rSCAN gives a neutral Ga vacancy (site 4 of 5) in InGa5P6 in P1 (24-atom cell) a calculated max. energy gap near E<sub>F</sub> of 1.058 eV and a calculated energy gap between occupied and unoccupied states of 0.000 eV.
PBE predicts that GaLiS<sub>2</sub>(11-20) surface in R3m (film 3.6 angstroms in thickness) has a surface formation energy of 0.02 J m-2.
LDA predicts that a Te<sub>I</sub> center (site 2 of 2) in beta-BiI (substitution level 1/12) (remark: doubtful: the moment doesn't fit the electron count, so bands are partly filled on this k-mesh) has a net spin magnetisation per cell of 0.513 Bohr magnetons and a maximum spin magnetic moment on a single atom of 0.275 Bohr magnetons.
EAM (force field) gives the (110) surface of TiW6 in C2/m (8.6 Å film) a surface formation energy of 2.66 J m-2.
WC predicts that N substituting for O (next to 1 W) in tetragonal WO3 in P4/ncc (8.33% N) has a net spin magnetisation per cell of 1 Bohr magnetons and a maximum spin magnetic moment on a single atom of 0.218 Bohr magnetons.
PBE predicts that PdTeSe in C2/m has a cell length a of 12.00 Å, a lattice parameter b of 3.953 Å, a cell length c of 6.863 Å, a volumetric mass density of 7.606 g/cm³, an average nearest-neighbor distance ⟨d<sub>NN</sub>⟩ of 2.609 Å and an angle between the a and c axes of the conventional cell of 122.9 degrees.
r²SCAN gives Zr<sub>2</sub>N<sub>2</sub>ClBr in R3m an orientationally averaged effective hole mass (harmonic average) of 0.994 m0.
HSE06@PBE predicts that a two-dimensional crystal of Sn<sub>2</sub>S<sub>3</sub>Se in C2/m (2 monolayers) has a VBM depth below vacuum of 6.77 eV.
LDA gives an As<sub>Ge</sub> center in GeSi<sub>4</sub>C in P3m1 (substitution level 1/4) (remark: doubtful: it includes the strain energy of another functional's geometry) a substitution energy E<sub>sub</sub> of 0.26 eV.
HSE06@PBE gives a two-dimensional crystal of MoWO<sub>6</sub> in Pm (2 monolayers) (remark: doubtful) an electron affinity (EA) of 6.54 eV.
SevenNet-l3i5 (machine-learned potential) predicts that Na3LiS4 in P-6m2 (remark: without LO-TO splitting) has a top zone-centre optical mode of 435 cm-1.
PBE gives the (11-20) surface of MgZnO2 in P3m1 (9.9 Å film) an electron affinity (EA) of 3.73 eV.
LDA gives Ni<sub>4</sub>Rh in Immm an electronic density of states near the Fermi level (within about 0.4 eV) of 1.642 states/eV per atom, a spin polarisation of the electronic states near the Fermi level of -34.04 % and a maximum spin magnetic moment on a single atom of 0.651 Bohr magnetons.
MACE-MPA-0 (machine-learned potential) gives SnZr<sub>2</sub>SiO<sub>8</sub> in P-1 a Voigt–Reuss–Hill shear modulus of 98.72 GPa, a modulus of elasticity (Hill average) of 253.7 GPa and a highest Gamma-point phonon wavenumber of the calculated cell of 762.6 cm-1.
PBE gives EuBaO<sub>2</sub> in P4/mmm a Voigt–Reuss–Hill shear modulus of 44.89 GPa, a modulus of elasticity (Hill average) of 113.1 GPa, a maximum spin magnetic moment on a single atom of 6.683 Bohr magnetons, a ν<sub>VRH</sub> of 0.260, a v<sub>L</sub> (polycrystal) of 4.453 km/s and a polycrystalline shear wave velocity of 2.537 km/s.
LDA gives a Nb<sub>V</sub> center (3-fold site) in V<sub>5</sub>B<sub>2</sub>Si in Fmmm (substitution level 1/20) (remark: doubtful: it includes the strain energy of another functional's geometry) a substitution energy E<sub>sub</sub> of 0.36 eV.